| Compound | System | Functional | Remark | Total Bader charge of the atoms that came from the gas (at the transition state) [e] |
|---|---|---|---|---|
| bare α-quartz SiO2(0001), closed by siloxane bridges | reaction H2S → SH* + H* (dissociative adsorption), 1.44 nm² cell | r2SCAN+rVV10 | the saddle covers only part of the step; the saddle may be that of another motion; charges from the smooth valence density | 0.02 |